In2ClBr [Amm2] by rev-vdW-DF2 => bulk modulus 18 GPa
AuGaAl [I-4m2, no. 119], Ag substituting for Au (AgAu), under +4.5% of biaxial strain in the (001) plane, 25% Ag by SCAN => density of states within about 0.4 eV of the Fermi level 0.287 states/eV per atom